DFT results

formula  symmetry  system  functional  remark  total (electronic + ionic) dielectric constant
KNa<sub>2</sub>POS<sub>3</sub>  Cm  biaxially strained by +1.5% in the (001) plane  DFT-PBEsol  -  8.0
Cs<sub>3</sub>KAu<sub>2</sub>AsP  Pm  biaxially strained by -1% in the (001) plane  DFT-r2SCAN  doubtful  12.7
BaSiTe<sub>3</sub>  C2/m  -  DFT-PBEsol  doubtful  18.3
FrLuS<sub>2</sub>  P6<sub>3</sub>/mmc  in the unit cell of FrLuSe<sub>2</sub>  DFT-r2SCAN  -  16.1
GaAl<sub>2</sub>As<sub>2</sub>Sb  Pm  -  DFT-PBEsol  doubtful  13.7
CsRbNa<sub>2</sub>Se<sub>2</sub>  P4mm  -  DFT-PBEsol  -  9.1
CsIrTe<sub>2</sub>  R-3m  uniaxial strain ε = +1.5% along [0001]  r2SCAN+D3(BJ)-ATM  doubtful  13.2
CdZnSnSe4  I-4  +2% biaxial strain in the (001) plane, other dimensions held  DFT-PBEsol  doubtful  12.1